YAgAu3In (No. 160) was studied in GGA-PBE (remark: doubtful: it includes the strain energy of another functional's geometry), where its energy of mixing from YAg4In and YAu4In in the F-43m structure equals -21.82 meV/atom.
YAg2Au2In (No. 44) was studied in PET-OMat-S (machine-learned potential) (remark: doubtful: the cell and its end members may not have kept one structure), where its energy of mixing from YAg4In and YAu4In in the F-43m structure equals -29.52 meV/atom.